Compound & Symmetry & Method & Calculated largest spacing between adjacent energy levels near the Fermi level [eV] & Calculated energy gap between occupied and unoccupied states [eV] \\
\hline
Al$_{6}$As$_{5}$Sb & Pm & HSE06 & 1.570 & 1.570 \\